GFN1-xTB (tight binding) predicts that an isolated sheet of platinum(IV) selenide (PtSe2) has a mean in-plane Young's modulus of the sheet of 46.36 N/m.
revPBE gives an isolated sheet of WSSe a mean in-plane Young's modulus of the sheet of 123.3 N/m.
PET-OMAD-S (machine-learned potential) predicts that an isolated sheet of ZrSeTe has a mean in-plane Young's modulus of the sheet of 47.51 N/m.
r²SCAN+D3(BJ)-ATM predicts that an isolated sheet of aluminium nitride (AlN) has a mean in-plane Young's modulus of the sheet of 121.7 N/m.
PBE gives an isolated sheet of vanadium(IV) telluride (VTe2) a mean in-plane Young's modulus of the sheet of 54.46 N/m and a largest spin moment on one atom of 0.994 μB.
PET-OMAD-S (machine-learned potential) gives an isolated sheet of ordered AlSe0.5S0.5 a mean in-plane Young's modulus of the sheet of 72.29 N/m.
PBE predicts that an isolated sheet of tungsten telluride (WTe2) has a mean in-plane Young's modulus of the sheet of 86.03 N/m.
WC gives an isolated sheet of thallous oxide (Tl2O) a mean in-plane Young's modulus of the sheet of 30.43 N/m.
PBE predicts that an isolated sheet of VSSe has a mean in-plane Young's modulus of the sheet of 83.14 N/m and a largest spin moment on one atom of 0.904 μB.
PET-OMAD-S (machine-learned potential) predicts that an isolated sheet of WNbSTe3 has a mean in-plane Young's modulus of the sheet of 67.92 N/m.
WC predicts that a sheet of MoSSe has a mean in-plane Young's modulus of the sheet of 121.6 N/m.
PET-OMAD-S (machine-learned potential) gives an isolated sheet of molybdenum(IV) selenide (MoSe2) a mean in-plane Young's modulus of the sheet of 102.7 N/m.
BLYP predicts that an isolated sheet of cuprous sulfate (Cu2SO4) has a mean in-plane Young's modulus of the sheet of 27.78 N/m.
SevenNet-l3i5 (machine-learned potential) gives an isolated sheet of ordered In0.5Ga0.5Se a mean in-plane Young's modulus of the sheet of 39.85 N/m.
PBE predicts that an isolated sheet of boron antimonide (BSb) has a mean in-plane Young's modulus of the sheet of 87.72 N/m.
MACE-MPA-0 (machine-learned potential) predicts that an isolated sheet of indium(II) selenide (InSe) has a mean in-plane Young's modulus of the sheet of 47.32 N/m.
MACE-MPA-0 (machine-learned potential) predicts that an isolated sheet of niobium(IV) selenide (NbSe2) has a mean in-plane Young's modulus of the sheet of 71.39 N/m.
LDA predicts that an isolated sheet of ordered InSe0.5S0.5 has a mean in-plane Young's modulus of the sheet of 56.47 N/m.
PET-OMat-S (machine-learned potential) gives an isolated sheet of InGaSe3 a mean in-plane Young's modulus of the sheet of 65.68 N/m.
PET-OMat-S+D3(BJ) (machine-learned potential) predicts that an isolated sheet of GeSSe has a mean in-plane Young's modulus of the sheet of 61.76 N/m.
PBE gives an isolated sheet of ordered Sn0.5Ge0.5Se a mean in-plane Young's modulus of the sheet of 26.78 N/m.
LDA gives an isolated sheet of stannic oxide (SnO2) a mean in-plane Young's modulus of the sheet of 128.0 N/m.
LDA gives a sheet of WSe2 a mean in-plane Young's modulus of the sheet of 130.2 N/m.
SevenNet-l3i5 (machine-learned potential) predicts that an isolated sheet of HfZrN2Cl2 has a mean in-plane Young's modulus of the sheet of 99.93 N/m.